First-principles data

Compound & Symmetry & Theory & Result \\
\hline
Na$_{2}$GeS$_{3}$ & P2$_{1}$/c & r²SCAN & mass-specific isochoric heat capacity at 298 K 0.636 J/(g K) \\
Ba$_{2}$Ag$_{2}$ZnO$_{2}$Se$_{2}$ & Cmce & r²SCAN & formation energy per atom -1.6 eV/atom \\